Q: What does ωB97M-V//ωB97X-D3(BJ) give for the gas-phase dissociative ionization e⁻ + Ga(OMe) → Ga + OCH3⁺ (rearranged) + 2 e⁻ (remark: not checked against measurements)?
A: The thermochemical onset at 0 K is 11.19 eV.

Task: estimate the r2SCAN on r2SCAN+rVV10 geometries result for a slab model of the monoclinic Hf0.5Zr0.5O2 (111) surface (P21/c, free-standing, 5 cation layers) (Hf and Zr on alternate atomic planes, top and bottom surfaces each with 2 O exchanged for 2 NH per 49 Å² cell) (remark: not checked against measurements).
Answer: surface energy (mean of both faces, relative to the crystal and free NH3 and H2O at 0 K) 2.1 J m⁻², E_rel w.r.t. bulk monoclinic P21/c, NH3(g) and H2O(g) at 0 K 630.7 meV per cation and surface functionalization energy per O replaced by NH (from the bare film, reactant NH3, byproduct H2O, negative if downhill) 0.997 eV